DFT results

Task: estimate the PBEsol+U result for Pb<sub>2</sub>SnTiO<sub>6</sub> [Fm-3m] (-0.75% biaxial strain in the (001) plane).
Answer: conduction-band effective mass 0.27 m_0

Task: estimate the PBEsol result for In<sub>3</sub>Al<sub>3</sub>P<sub>2</sub>As<sub>4</sub> [Cm] (+1.6% biaxial strain in the (010) plane, other dimensions held).
Answer: conduction-band effective mass 0.06 m_0

Task: estimate the LDA+U result for Mg<sub>2</sub>TiSnO<sub>6</sub> [R3].
Answer: conduction-band effective mass 0.65 m_0

Task: estimate the PBE result for GeHf<sub>2</sub>O<sub>6</sub> [C222] (+2% biaxial strain in the (100) plane, other dimensions held).
Answer: conduction-band effective mass 0.69 m_0

Q: What does PBE+D3(BJ) give for Mo<sub>2</sub>Se<sub>3</sub>Te [P3m1]?
A: The conduction-band effective mass is 0.61 m_0.

Q: What does LDA give for CdSnO3 [C2/m] (-2.4% biaxial strain in the (100) plane, other dimensions held)?
A: The conduction-band effective mass is 0.18 m_0.

Task: estimate the SCAN result for ScBi<sub>2</sub>AlO<sub>6</sub> [R3] (+1% biaxial strain in the (0001) plane).
Answer: conduction-band effective mass 0.55 m_0

Task: estimate the RPBE result for HfSSe [C2/m] (remark: doubtful).
Answer: conduction-band effective mass 0.44 m_0

Q: What does PBE give for Sr<sub>2</sub>ZrTiO<sub>6</sub> [P4/mmm] (remark: doubtful)?
A: The conduction-band effective mass is 0.70 m_0.

Task: estimate the PBEsol result for Zr<sub>2</sub>HfTiO<sub>8</sub> [Immm] (-1.6% biaxial strain in the (001) plane).
Answer: conduction-band effective mass 1.08 m_0

Task: estimate the LDA result for ZrO2 [P42/nmc] (+1.2% uniaxial strain along [110]).
Answer: conduction-band effective mass 0.72 m_0

Q: What does SCAN give for selenium [P3<sub>1</sub>21] (+0.75% biaxial strain in the (0001) plane)?
A: The conduction-band effective mass is 0.13 m_0.

Q: What does PBE give for SnSiO<sub>4</sub> [F-43m]?
A: The conduction-band effective mass is 0.47 m_0.

Task: estimate the PBEsol result for Mg<sub>3</sub>Zn<sub>2</sub>O<sub>5</sub> [C2/m] (-1.5% uniaxial strain along [001]).
Answer: conduction-band effective mass 0.29 m_0

Q: What does optB88-vdW+U give for KCuHgI<sub>4</sub> [P222]?
A: The conduction-band effective mass is 0.36 m_0.

Q: What does r²SCAN give for BC8 carbon (-2.4% biaxial strain in the (110) plane)?
A: The conduction-band effective mass is 0.42 m_0.
In experiments on unstrained C (diamond, Fd-3m), the electron mass is 0.386 m_e (single crystal, conductivity, time-resolved cyclotron resonance).